PBEsol on HSE06 geometries gives the Mg-Ag pair (Mg_Zn–Ag_Zn) in wurtzite zinc(II) oxide (P6₃mc) (charge 0, spin 1/2, about C1 symmetry, nucleus: Zn with 4 O at 1.96 to 1.99 Å, 3.06 Å from the atom with the most spin) a quadrupole coupling constant of ⁶⁷Zn of 6.14 MHz and a net spin within the atom's Voronoi cell of 0.008 electrons.